First-principles data

AlTi4Sb (#2)
functional: AM05
average DOS within approximately ±0.4 eV of the Fermi level: 0.927 states/eV per atom

MgLiCsS2 (#119)
functional: MACE-MPA-0+D3(BJ) (machine-learned potential)
bulk elastic modulus: 25 GPa

V2TiCN2 (#8)
functional: PBEsol
remark: without LO-TO splitting
highest optical phonon frequency at Γ: 660 cm-1

PtMo3NbTa3 (#47)
functional: r2SCAN
heat of formation: -0.3 eV/atom

Mg3ZnGe2O8 (R-3m)
functional: rigid-ion Morse (force field)
second-order elastic constant C44: 78.77 GPa
polycrystalline Poisson's ratio ν (Hill average): 0.286
polycrystalline longitudinal elastic wave velocity vl: 7.796 km s⁻¹
polycrystalline transverse sound velocity: 4.268 km s⁻¹
θD^el: 651.4 K

PtRh (R-3m)
functional: PET-OMAD-S (machine-learned potential)
second-order elastic constant C44: 118.4 GPa
polycrystalline Poisson's ratio ν (Hill average): 0.304
polycrystalline longitudinal elastic wave velocity vl: 5.057 km s⁻¹
polycrystalline transverse sound velocity: 2.684 km s⁻¹
θD^el: 368.8 K

MgZnSSe (R3m), -0.8% biaxial strain in the (10-10) plane
functional: LDA
ΔE vs. the undeformed cell: 0.831 meV per atom
direction-averaged in-plane stress σip (positive for tension): -0.750 GPa

BaMgPO4F (C2/c)
functional: r2SCAN
minimum optical phonon frequency ω_min at the Γ point (imaginary modes negative): 34.09 cm-1
ε∞ (isotropic average): 2.698
n_avg (long-wavelength limit, mean over directions): 1.643

GaCu2Ag4 (#139)
functional: PET-OMat-S (machine-learned potential)
second-order elastic constant C44: 50.66 GPa
polycrystalline Poisson's ratio ν (Hill average): 0.391
polycrystalline longitudinal elastic wave velocity vl: 3.630 km s⁻¹
polycrystalline transverse sound velocity: 1.536 km s⁻¹
θD^el: 200.9 K

YGaO2Te (P4mm)
functional: TM
heat of formation: -2.2 eV/atom

AlInScN3 (#156), +2% biaxial strain in the (0001) plane
functional: r2SCAN
calculated direct band gap: 2.710 eV

GaCo5 (#65)
functional: PBEsol
minimum optical phonon frequency ω_min at the Γ point (imaginary modes negative): 141.7 cm-1

Ti2BN (#63)
functional: PBEsol
atomic volume: 10 Å³ per atom

aluminum diboride (#191)
functional: LDA
minimum optical phonon frequency ω_min at the Γ point (imaginary modes negative): 303.3 cm-1

InCaN (#129)
functional: PBEsol
average DOS within approximately ±0.2 eV of the Fermi level: 0.125 states/eV per atom

ZnMg2Te3 (#9)
functional: r2SCAN
remark: without LO-TO splitting
highest optical phonon frequency at Γ: 266 cm-1

HgCu2GeS2Se2 (#42)
functional: PBEsol
remark: doubtful: the gap is so narrow that the bands may be crossed or inverted
calculated direct band gap: 0.079 eV

TlKO2 (#164)
functional: PET-MAD-S 1.6 (machine-learned potential)
minimum optical phonon frequency ω_min at the Γ point (imaginary modes negative): 72.79 cm-1
average κL at 300 K: 5.454 W/(m·K)
in-plane (⊥ c) lattice thermal conductivity at 300 K: 5.555 W/(m·K)
c-axis phonon thermal conductivity κph at T = 300 K: 5.253 W/(m·K)
average lattice thermal conductivity of the isotopically pure crystal at 300 K: 5.467 W/(m·K)

Zn5PbS4Te2 (#8)
functional: PBEsol
remark: without LO-TO splitting
highest optical phonon frequency at Γ: 324 cm-1

Ga2In2As3Sb (#160)
functional: PET-OMAD-S (machine-learned potential)
bulk elastic modulus: 53 GPa

Hf4N3O (Cmmm)
functional: PBEsol
average DOS within approximately ±0.2 eV of the Fermi level: 0.346 states/eV per atom
G_VRH: 128.4 GPa
aggregate Young's modulus Y (VRH): 331.0 GPa
polycrystalline Poisson's ratio ν (Hill average): 0.288
polycrystalline longitudinal elastic wave velocity vl: 5.555 km s⁻¹
polycrystalline transverse sound velocity: 3.030 km s⁻¹

CuMoZrHf (#216)
functional: HSE06
atomic volume: 18 Å³ per atom

In2Mg2Se5 (#164)
functional: PET-MAD-S 1.6+D3(BJ) (machine-learned potential)
bulk elastic modulus: 41 GPa

Cu2Lu2Sr2SeS5 (#8)
functional: PET-OMAD-S (machine-learned potential)
polycrystalline transverse sound velocity: 2.389 km s⁻¹
θD^el: 287.6 K

CoZr5 (#123)
functional: r2SCAN+rVV10
average DOS within approximately ±0.2 eV of the Fermi level: 1.051 states/eV per atom

Ba2Cd2Au4ZnCu (C222)
functional: r2SCAN
minimum optical phonon frequency ω_min at the Γ point (imaginary modes negative): 14.58 cm-1

Sn2Ge3 (#166)
functional: r2SCAN
atomic volume: 28 Å³ per atom

Pt3SnTiSe10 (#156), at 1.5 GPa
functional: rVV10
atomic volume: 22 Å³ per atom

SnHgCuNaSe4 (#82), -1.2% biaxial strain in the (110) plane
functional: r2SCAN
calculated direct band gap: 0.245 eV

SnGe3S4 (#6), on the lattice of SnGe3Se4
functional: r2SCAN+rVV10
remark: without LO-TO splitting
highest optical phonon frequency at Γ: 332 cm-1

TiMo2Si3 (#38), -0.75% uniaxial strain along [010]
functional: r2SCAN+SOC
average DOS within approximately ±0.2 eV of the Fermi level: 0.136 states/eV per atom

BaCaAuSb (F-43m)
functional: WC
bulk elastic modulus: 43 GPa